amorphous Al2O3 surface bearing 7.2 OH groups per nm², tetrakis(dimethylamido)hafnium adsorbed on a full inhibitor layer of (dimethylamino)trimethylsilane (bound by SiMe3(NMe2) + H* → SiC3H9* + C2H7N; 2.7 per nm²), in-plane cell area 1.11 nm²
functional: r2SCAN+rVV10
remark: one patch of a glass that a learned potential made; the slab has a lower form
shortest distance from the molecule's N to an inhibitor's H: 2.56 Å
height of the precursor's Hf above the undisturbed layer's top heavy atom: 2.2 Å
net Bader charge of the adsorbed molecule: 0.01 e

amorphous HfO2 surface bearing 6.7 OH groups per nm², (cyclopentadienyl)tris(dimethylamido)hafnium adsorbed on a full inhibitor layer of benzenethiol (bound by PhSH + OH* → C6H5S* + H2O; 4.2 per nm²), in-plane cell area 1.19 nm²
functional: r2SCAN+rVV10
remark: one patch of a glass that a learned potential made
shortest distance from the molecule's N to an inhibitor's H: 2.51 Å
height of the precursor's Hf above the undisturbed layer's top heavy atom: 2.6 Å
net Bader charge of the adsorbed molecule: 0.01 e

amorphous Ta2O5 surface bearing 4.7 OH groups per nm², tetrakis(dimethylamido)hafnium adsorbed on a full inhibitor layer of aniline (bound by aniline + OH* → C6H6N* + H2O; 3.9 per nm²), less one molecule per cell,, in-plane cell area 1.27 nm²
functional: r2SCAN+rVV10
remark: one patch of a glass that a learned potential made; the slab has a lower form
shortest distance from the molecule's N to an inhibitor's H: 2.49 Å
height of the precursor's Hf above the undisturbed layer's top heavy atom: 2.2 Å
net Bader charge of the adsorbed molecule: 0.00 e

clean Ru(0001), (ethylcyclopentadienyl)(pyrrolyl)ruthenium adsorbed on a full inhibitor layer of acetic acid (bound by AcOH → C2H3O2* + ½ H2; 7.6 per nm²), in-plane cell area 1.57 nm²
functional: r2SCAN+rVV10
shortest distance from the molecule's N to an inhibitor's H: 2.45 Å
height of the precursor's Ru above the undisturbed layer's top heavy atom: 3.9 Å
net Bader charge of the adsorbed molecule: 0.01 e

amorphous MoO3 with 4.1 OH per nm² (a model of molybdenum's native oxide), tetrakis(dimethylamido)hafnium adsorbed on a full inhibitor layer of (dimethylamino)trimethylsilane (bound by SiMe3(NMe2) + H* → SiC3H9* + C2H7N; 2.7 per nm²), 1.46 nm² cell
functional: r2SCAN+rVV10
remark: one patch of a glass that a learned potential made
shortest distance from the molecule's N to an inhibitor's H: 2.40 Å
height of the precursor's Hf above the undisturbed layer's top heavy atom: 2.0 Å
net Bader charge of the adsorbed molecule: 0.03 e